Computed values

- Al2Zn2S5 in P21, #4: r2SCAN+SOC valence spin splitting 0.00 meV, conduction spin splitting 0.00 meV
- Hg(AsF6)F in P21/c: r2SCAN+SOC valence spin splitting 0.00 meV, valence spin splitting coefficient α 0.00 eV Å, conduction spin splitting 0.00 meV, conduction spin splitting coefficient α 0.00 eV Å
- PtSrGeO5 in C2/c, #15: r2SCAN+SOC valence spin splitting 0.00 meV, valence spin splitting coefficient α 0.00 eV Å, conduction spin splitting 0.00 meV, conduction spin splitting coefficient α 0.00 eV Å
- VNbO5 in Pnma, #62: r2SCAN+SOC valence spin splitting 0.00 meV, valence spin splitting coefficient α 0.00 eV Å, conduction spin splitting 0.00 meV, conduction spin splitting coefficient α 0.00 eV Å
- Ti2InKO6 in C2/c, #15: r2SCAN+SOC valence spin splitting 0.00 meV, valence spin splitting coefficient α 0.00 eV Å, conduction spin splitting 0.00 meV, conduction spin splitting coefficient α 0.00 eV Å
- SiO2 in I4/mcm: r2SCAN+SOC valence spin splitting 0.00 meV, valence spin splitting coefficient α 0.00 eV Å, conduction spin splitting 0.00 meV, conduction spin splitting coefficient α 0.00 eV Å
- Ga2Ca2O5 in Ima2, #46: r2SCAN+SOC valence spin splitting 0.00 meV, conduction spin splitting 0.00 meV
- TlCsF3 in Fm-3m, #225: r2SCAN+SOC valence spin splitting 0.00 meV, valence spin splitting coefficient α 0.00 eV Å, conduction spin splitting 0.00 meV, conduction spin splitting coefficient α 0.00 eV Å
- C12H28O4P2Se4 in P-1, #2: r2SCAN+SOC valence spin splitting 0.00 meV, valence spin splitting coefficient α 0.00 eV Å, conduction spin splitting 0.00 meV, conduction spin splitting coefficient α 0.00 eV Å
- Ac4O2S3F2 in P-3m1, #164: r2SCAN+SOC valence spin splitting 0.00 meV, valence spin splitting coefficient α 0.00 eV Å, conduction spin splitting 0.00 meV, conduction spin splitting coefficient α 0.00 eV Å
- WZnN2 in P63/mmc, #194: r2SCAN+SOC valence spin splitting 0.00 meV, valence spin splitting coefficient α 0.00 eV Å, conduction spin splitting 0.00 meV, conduction spin splitting coefficient α 0.00 eV Å
- Pb5ZrTi4O15 (PZT 20/80) in Cmm2, #35: r2SCAN+SOC valence spin splitting 13 meV, valence spin splitting coefficient α 0.40 eV Å, conduction spin splitting 0.00 meV, conduction spin splitting coefficient α 0.06 eV Å
- Au3P11 in Cm: r2SCAN+SOC valence spin splitting 10 meV, valence spin splitting coefficient α 0.30 eV Å, conduction spin splitting 17 meV
- PbTlSCl in P3m1, #156: r2SCAN+SOC valence spin splitting 11 meV, valence spin splitting coefficient α 0.23 eV Å, conduction spin splitting 410 meV
- VO(AsO4) (vanadyl arsenate) in Pna21, #33: r2SCAN+SOC valence spin splitting 1 meV, conduction spin splitting 0.00 meV
- TlScMo2O8 in P-3m1: r2SCAN+SOC valence spin splitting 0.00 meV, valence spin splitting coefficient α 0.00 eV Å, conduction spin splitting 0.00 meV, conduction spin splitting coefficient α 0.00 eV Å